Computed values

Task: estimate the r2SCAN+D4 result for As2O3 [P1].
Answer: density ρ 3.88 g/cm3
Experimentally, As2O3 (amorphous) has a density of 3738 kg/m³ (298 K).

Task: estimate the r2SCAN+U+rVV10 result for Cs3FeCl4F2 [P4/mmm].
Answer: density ρ 3.94 g/cm3

Task: estimate the r2SCAN result for La2MgIrO6 [P21/c].
Answer: density ρ 7.88 g/cm3, energy above the convex hull of competing phases -17 meV per atom and cohesive energy of the solid 6.15 eV per atom

Task: estimate the r2SCAN result for FeCoNi2Al4 [P4/mmm].
Answer: density ρ 5.99 g/cm3, energy above the convex hull of competing phases 10 meV per atom, cohesive energy of the solid 4.67 eV per atom and D(EF) 0.27 per eV per atom

Task: estimate the r2SCAN result for CuSiO2F2 [Cmcm].
Answer: E_f -2.42 eV per atom

Q: What does HSE06 give for PbPdF6 [R-3]?
A: The max. atomic moment is 1.47 μ_B, the magnetization is 0.00 T and the min(E_non-FM) − EFM is -15 meV per magnetic atom.

Q: What does r2SCAN give for NaNi3AlO5 [P21/m]?
A: The magnetic moment per atom is 0.00 μB per atom.

Task: estimate the r2SCAN result for NbVB3 [Cmcm].
Answer: magnetic moment per atom 0.00 μB per atom

Task: estimate the r2SCAN+U result for Rb2CrF4 [P21/c] (remark: the magnetic order is undecided).
Answer: max. atomic moment 3.03 μ_B, magnetization 0.35 T and min(E_non-FM) − EFM 0.0 meV per magnetic atom

Task: estimate the r2SCAN+rVV10 result for ReS2Br8 [C2/m].
Answer: density ρ 4.72 g/cm3, energy above the convex hull of competing phases 93 meV per atom and cohesive energy of the solid 2.50 eV per atom

Task: estimate the r2SCAN+D4 result for (C4H8O2)(C2Cl2) [C2/m].
Answer: magnetic moment per atom 0.00 μB per atom

Task: estimate the r2SCAN result for CoPt2Se4 [Fd-3m].
Answer: magnetic moment per atom 0.00 μB per atom